Computed values

r²SCAN+U run on Na4CoPoO6 [P2/c] finished: NN Po–O separation = 2.03 Å, NN Co–O separation = 2.10 Å, NN Na–O separation = 2.28 Å